First-principles data

When NiAuSn2 (P-3m1) is calculated with MACE-MPA-0 (machine-learned potential), the formation energy is -0.2 eV/atom.
In experiments on LaAlO3 (R-3c), the formation enthalpy is -3588 kJ/mol for La2Al2O6, or -3.7185 eV/atom (298 K). When rhombohedral LaAlO3 is calculated with r²SCAN, the formation energy is -3.6 eV/atom.
When ordered Ge0.5Si0.5O2 (Pmn2_1) is calculated with GGA-PBE, the formation energy is -2.0 eV/atom.
When CoAgCu3 (Imm2) is calculated with GGA-PBE, the formation energy is 0.2 eV/atom.
We ran PET-MAD-S 1.6 (machine-learned potential) on V6BiSb3 (R3m) and found that its formation energy is -0.1 eV/atom.
We ran GGA-PBE on ordered CoAl0.25Ga0.75 (Im-3m) and found that its formation energy is -0.3 eV/atom.
Measurements on ZrN (Fm-3m) find a formation enthalpy of -87 kcal/mol (298 K). We ran PW91 on rock-salt ZrN (Fm-3m) (remark: doubtful: it includes the strain energy of another functional's geometry) and found that its formation energy is -2.0 eV/atom.
We ran TPSS on InGaAl2O6 (Cm) (remark: doubtful: it includes the strain energy of another functional's geometry) and found that its formation energy is -2.4 eV/atom.